First-principles data

| Formula | Symmetry | System | Theory | Remark | Result |
|---|---|---|---|---|---|
| CuInSn | P63mc | on the lattice of AuInSn | DFT-r2SCAN | - | ρ0λ along c 11.64 10⁻¹⁶ Ω m² |
| PtAl₅ | No. 164 | - | DFT-PBEsol | - | ρ0λ along c 7.732 10⁻¹⁶ Ω m² |
| Zr₂PdGa | No. 123 | - | r2SCAN+D3(BJ) | - | ρ0λ along c 20.30 10⁻¹⁶ Ω m² |
| rock-salt TiC | Fm-3m | -0.75% uniaxial strain along [001] | DFT-PBEsol | - | ρ0λ along c 24.52 10⁻¹⁶ Ω m²; strain energy 0.870 meV per atom; σ_uniaxial (tensile > 0) -3.897 GPa; average Fermi velocity 5.613 10⁵ m/s |
| NbWGe2Si2 | P4mm | - | DFT-r2SCAN | - | ρ0λ along c 68.48 10⁻¹⁶ Ω m² |
| SrMgAu2Si2 | P-3m1 | - | DFT-r2SCAN | - | ρ0λ along c 18.74 10⁻¹⁶ Ω m² |
| RhCu5 | P4/mmm | - | DFT-r2SCAN | - | ρ0λ along c 14.20 10⁻¹⁶ Ω m² |
| PtB | No. 164 | - | DFT-PBEsol | - | ρ0λ along c 90.49 10⁻¹⁶ Ω m² |
| Ca₂Pd₃Cu | No. 166 | at the lattice parameters of Ca₂Pd₃Ag | DFT-PBEsol | - | ρ0λ along c 14.31 10⁻¹⁶ Ω m² |
| Pd₃Cu | No. 139 | - | DFT-r2SCAN | - | ρ0λ along c 9.573 10⁻¹⁶ Ω m² |
| SrRuGe₃ | No. 107 | - | DFT-r2SCAN | - | ρ0λ along c 18.06 10⁻¹⁶ Ω m² |
| Rh₂Al₃ | No. 139 | - | DFT-PBEsol | - | ρ0λ along c 31.30 10⁻¹⁶ Ω m² |
| WRu2Cu | P4/mmm | on the lattice of WPt2Cu | DFT-r2SCAN | - | ρ0λ along c 9.005 10⁻¹⁶ Ω m² |
| ZrHf₂Ru₃ | No. 123 | - | DFT-r2SCAN | - | ρ0λ along c 21.83 10⁻¹⁶ Ω m² |
| YCo2BSi | I4mm | on the lattice of ScCo2BSi | DFT-PBEsol | - | ρ0λ along c 7.393 10⁻¹⁶ Ω m² |
| La₂Cu₂GeZn | No. 187 | - | DFT-PBEsol | - | ρ0λ along c 13.32 10⁻¹⁶ Ω m² |
| TiZn₂Sb | No. 123 | - | DFT-r2SCAN | - | ρ0λ along c 10.58 10⁻¹⁶ Ω m² |
| Ta₄Al | No. 87 | - | DFT-r2SCAN | - | ρ0λ along c 12.88 10⁻¹⁶ Ω m² |
| ordered Hf₀.₅Zr₁.₅Zn | No. 99 | at the lattice parameters of HfZr₃Au₂ | DFT-r2SCAN | - | ρ0λ along c 22.42 10⁻¹⁶ Ω m² |
| In₂PtAg | No. 123 | - | DFT-PBEsol | - | ρ0λ along c 11.46 10⁻¹⁶ Ω m² |
| Ca₂AuB | No. 160 | at the lattice parameters of Ca₂IrB | DFT-PBEsol | doubtful: two programs disagree under PBEsol | ρ0λ along c 75.37 10⁻¹⁶ Ω m² |
| Y₃Cd₂Ag | No. 123 | - | DFT-r2SCAN | - | ρ0λ along c 16.91 10⁻¹⁶ Ω m² |
| La2Ni3Ge | P-6m2 | - | DFT-r2SCAN | - | ρ0λ along c 35.36 10⁻¹⁶ Ω m² |
| CdZn₂Ga | No. 123 | - | DFT-r2SCAN | - | ρ0λ along c 20.50 10⁻¹⁶ Ω m² |
| MgSn | No. 187 | - | DFT-r2SCAN | - | ρ0λ along c 9.522 10⁻¹⁶ Ω m² |
| Y₂InS | No. 166 | at the lattice parameters of Sc₂InS | DFT-r2SCAN | - | ρ0λ along c 18.20 10⁻¹⁶ Ω m² |
| ScIn2Al | P4/mmm | on the lattice of YIn2Al | DFT-r2SCAN | - | ρ0λ along c 13.17 10⁻¹⁶ Ω m² |
| Zr₂Se | No. 194 | - | DFT-r2SCAN | - | ρ0λ along c 43.41 10⁻¹⁶ Ω m² |
| Sc2SbO2 | I4/mmm | - | DFT-r2SCAN | - | ρ0λ along c 2970 10⁻¹⁶ Ω m² |
| CaPdP | No. 194 | - | DFT-r2SCAN | - | ρ0λ along c 48.88 10⁻¹⁶ Ω m² |
| LaNiGe | No. 129 | - | DFT-r2SCAN | - | ρ0λ along c 27.19 10⁻¹⁶ Ω m² |
| NbAu2Zn3 | P4/mmm | - | DFT-r2SCAN | - | ρ0λ along c 10.33 10⁻¹⁶ Ω m² |